Calculations on AlMe3 adsorbed on α-cristobalite SiO2(101) with 4.9 Cl per nm² (coverage 0.61 × 10¹⁴ cm⁻², molecular state) with RPA@PBEsol//r²SCAN+rVV10 (remark: not checked against measurements; counts from the monomer, though the vapour can be largely dimers; at best metastable, as a reacted form is lower in r2SCAN+rVV10) yield an adsorption energy, negative when adsorption is favourable of -0.27 eV.

With rev-vdW-DF2//r²SCAN+rVV10, we obtain for EtCOOH adsorbed on fluorinated monoclinic HfO2(-111), with 18.3 F per nm² (coverage 0.76 × 10¹⁴ cm⁻², molecular state) (remark: not checked against measurements; the surface is metastable, as it has a lower form; a bond of the surface opens) an adsorption energy, negative when adsorption is favourable of -1.27 eV.

With rev-vdW-DF2//r²SCAN+rVV10, we obtain for H2 adsorbed on bare α-Al2O3(0001) (coverage 0.73 per nm², intact) an adsorption energy, negative when adsorption is favourable of -0.18 eV.

Calculations on RuCp2 adsorbed on Si(111), with one CH3 on each top Si atom (coverage 0.87 × 10¹⁴ cm⁻², molecular state) with r²SCAN+rVV10 (remark: not checked against measurements) yield an adsorption energy, negative when adsorption is favourable of -0.39 eV.

Calculations on Hf(OEt)4 adsorbed on bare Mo(110) (coverage 0.65 per nm², intact) with rev-vdW-DF2 (remark: the same calculation in r2SCAN+rVV10 missed its lab check; counts from the monomer, though the vapour can be largely dimers) yield an adsorption energy, negative when adsorption is favourable of -3.19 eV.

With r²SCAN+rVV10, we obtain for EtI adsorbed on Ru(0001), with a full layer of H in fcc hollows (coverage 0.99 per nm², intact) (remark: not checked against measurements) an adsorption energy, negative when adsorption is favourable of -0.46 eV.

Calculations on Al(N(CH3)2)2(acac) adsorbed on Al-terminated θ-CuAl2(001) (acac: acetylacetonate) with RPBE//rev-vdW-DF2 (remark: the same calculation in rev-vdW-DF2 missed its lab check) yield a surface binding energy of the adsorbate, Eb (negative if bound) of -0.63 eV and an E_f [Al(s)/CH4(g)/H2O(g)/NH3(g)/H2(g) references] of 8.24 eV.

With optB88-vdW//rev-vdW-DF2, we obtain for RhCl(CO)2 on Si-terminated RhSi(011) in the MnP structure, indexed with b < a < c (remark: the same calculation in rev-vdW-DF2 missed its lab check) a surface binding energy of the adsorbate, Eb (negative if bound) of -3.46 eV and an E_f [Rh(s)/CH4(g)/H2O(g)/HCl(g)/H2(g) references] of 1.33 eV.